[r²SCAN+U] FeSb2O6 (Immm): bulk modulus = 181 GPa
[GGA-PBE] YbAgSb (Pnma): energy of formation = -0.6 eV/atom
[GGA-PBE] B2 FeBe: density = 5.86 g/cm³, energy above competing phases = 63 meV/atom, cohesive energy = 4.47 eV/atom, states at Fermi level = 0.99 per eV per atom
[r²SCAN+U] Li2Ni3RuO8 (Pm): density = 5.21 g/cm³, energy above competing phases = 79 meV/atom, states at Fermi level = 0.19 per eV per atom
[r²SCAN+rVV10] Cs2CrPS5 (P21): volume = 30 Å³/atom
[GGA-PBE] ferric oxide (Imm2): energy of formation = -1.3 eV/atom; vs lab value: Fe2O3 (R-3c): formation enthalpy -824.2 kJ/mol
[r²SCAN] ScTiFeSi2 (C2/m): density = 4.51 g/cm³, energy above competing phases = 93 meV/atom, cohesive energy = 5.19 eV/atom, states at Fermi level = 0.66 per eV per atom
[r²SCAN+U] LiMnPd3O5 (F222): energy of formation = -1.2 eV/atom
[r²SCAN] Li2Gd2InSn (P-4m2): shear modulus = 20 GPa, Young's modulus = 52 GPa
[HSE] TlV2O5 (Cc): calculated least direct gap = 2.94 eV
[r²SCAN] Ba3GeTc2O9 (P4/mmm): density = 7.15 g/cm³, energy above competing phases = 70 meV/atom, cohesive energy = 5.58 eV/atom, states at Fermi level = 0.04 per eV per atom
[r²SCAN] Zr2NiSi2 (C2/m): net moment = 0.0 μB/atom